formula	case	functional	remark	log10 of the ratio of the uptake rate on W(110) to that on Si3N4 at 150 °C
bare W(110) versus amorphous Si3N4 with 4.3 NH2 and 4.3 NH per nm²	initial uptake of tricarbonyl(cycloheptatriene)molybdenum after the inhibitor trimethoxy(propyl)silane (100 Pa; a layer with a one-molecule gap in each cell wherever it stays), p_precursor = 10 Pa	transition-state theory on rev-vdW-DF2//r2SCAN+rVV10 (no better than guessing on published processes)	this method missed its lab check on sticking probabilities; first steps on ideal surfaces, not a film's selectivity; one patch of a glass that a learned potential made; the slab has a lower form; this approach missed its lab check on selectivity	15.4